formula  symmetry  lab value  method  result
InAl2N2As  Imm2  -  PET-OMat-S (machine-learned potential)  arithmetic mean of the Voigt and Reuss shear moduli 48.36 GPa; Hill-averaged Young's modulus 124.7 GPa
Al1 N2 Ti1  R3m  Ti0.5Al0.5N (alloy): Young's modulus 450 GPa (film, approximate, sputtered coating, residual stress -1.5 GPa)  PET-MAD-S 1.6 (machine-learned potential)  arithmetic mean of the Voigt and Reuss shear moduli 103.0 GPa; Hill-averaged Young's modulus 262.6 GPa; elastic stiffness c11 353.9 GPa; elastic stiffness c12 118.0 GPa; elastic stiffness c13 112.4 GPa; elastic stiffness c33 361.9 GPa
CoAuTl3  P3m1  -  MACE-MPA-0 (machine-learned potential)  arithmetic mean of the Voigt and Reuss shear moduli 6.57 GPa; Hill-averaged Young's modulus 18.74 GPa; elastic stiffness c11 49.24 GPa; elastic stiffness c12 43.73 GPa; elastic stiffness c13 33.05 GPa; elastic stiffness c33 57.51 GPa
Sc2GaAlO6  Cm  -  MACE-MPA-0 (machine-learned potential)  arithmetic mean of the Voigt and Reuss shear moduli 70.29 GPa; Hill-averaged Young's modulus 177.0 GPa